At the PBEsol+SOC level, BaCoCu2O4 (#123) (constrained to the SrCoCu2O4 lattice) shows a magnetic moment of 0.22 μB/atom.
At the DFT-r2SCAN level, Ag2CO3 (P21/m) (+0.75% shear strain between [001] and [010]) shows a computed band gap of 0.82 eV. In experiments on unstrained Ag2CO3 (monoclinic, P21/m), the band gap is 2.5 eV.
At the PET-OMat-S (machine-learned potential) level, TaW3Mo4 (#47) (-0.75% isotropic strain within the (100) plane) (remark: without LO-TO splitting) shows a highest zone-center phonon of 263 cm-1.
At the DFT (LDA) level, Ga2Se2S3 (#12) shows a formation energy of -0.44 eV/atom.